Calculated properties

Task: estimate the HSE06+D3(BJ) result for interstitial H near the interface of amorphous HfO2 on monolayer WSe2 (0.4 Å into the monolayer WSe2 from interface 2, bonded to 1 O at charge +1, bonded to 1 Hf at charge -1) (remark: one site in one model; a metastable level; this method missed its lab check; includes rebonding).
Answer: optical (0 → -1) transition level above the monolayer WSe2 VBM 1.54 eV, relaxation energy after the vertical transition from charge 0 to -1 0.80 eV, optical (-1 → 0) transition level above the monolayer WSe2 VBM -0.22 eV, relaxation energy after the vertical transition from charge -1 to 0 0.96 eV and configuration coordinate displacement ΔQ for the 0/-1 transition 6.6 amu^½ Å